Computed values

Compound, Space group, Case, Theory, Remark, Result
NbTi2N3(001), I4/mmm, 12.8 Å thick film, DFT-LDA, -, electron work function 3.6 eV
InAs, -, "(110) film, about 9 Å thick, with Sb for the outermost As", DFT-LDA, -, E_vac − E_CBM 4.1 eV
marcasite FeTe2(010), Pnnm, 15.4 Å thick film, GGA-PBE, doubtful, density of states within about 0.2 eV of the Fermi energy 0.580 states/eV per atom
1T-CrTe2, -, "freestanding sheet, layer count 2", rVV10, -, net magnetic moment μ 0.8 μ_B/atom
Co3PtPd2O6, -, "film with its surfaces parallel to the (100) planes, approximately 13 Å thick, indexed in the ordered unit cell, with Se on the outermost O sites", PBE+U, -, density of states within about 0.2 eV of the Fermi energy 0.218 states/eV per atom
SnSi3Ge4, P1, "Si_Ge^{0} defect (site 6 of 8), 32-atom host supercell, chemical potentials taken from the elemental phases", GGA-PBE, doubtful, E_f 0.0 eV
Zn4AuY(11-20), P6/mmm, 4.4 Å thick film, r2SCAN+rVV10, -, electron work function 4.2 eV
CuAu-ordered Ga2SbAs, -, -, PBE+D3(BJ), -, calculated HOMO-LUMO gap 0.000 eV